crystal, symmetry, system, method, remark, result
Sc4C3N, Pm-3m, "neutral C interstitial, 32-atom cell, from the pure elements", PET-MAD-S 1.6 (machine-learned potential), -, defect formation energy -1.27 eV
Ga2SeS, P-3m1, "neutral S interstitial, 32-atom cell, from the pure elements", SevenNet-l3i5 (machine-learned potential), doubtful: it includes the strain energy of another functional's geometry, defect formation energy 0.92 eV
Ti2PbCaO6, P4mm, "In substitutional on Pb, 1 in 4", DFT (PBE), -, net spin magnetic moment per cell 1 Bohr magnetons; highest spin magnetic moment among all atomic sites 0.182 Bohr magnetons
scacchite (manganese(II) chloride), -, "two-dimensional (2D) nanosheet, 3 layers", DFT-LDA, not the ground state, ionization potential 6.31 eV